HSE06+D3 run on ZnAl₂Te₄ (zinc aluminum telluride) (I4̄2m) finished: calculated least direct gap = 2.33 eV, density = 5.17 g/cm³, energy above competing phases = 5 meV/atom; vs measured: ZnAl2Te4 (phase not stated): density = 4.95 g/cm³
r2SCAN+rVV10 run on Na₂CeO₃ (sodium cerate) (C2/m) finished: magnetic moment = 0.0 μB per atom
LDA run on Pt/GaP(110) interface with an interlayer of 2 atomic layers of MgS finished: electron barrier = 2.00 eV, log10 of the density of mid-gap states = 13.02 per eV and cm², work of separation = 1.39 J/m², pinning slope S = 0.26
r2SCAN meta-GGA run on Hf₂KN₃ (P3̄m1) finished: volume = 14 Å³ per atom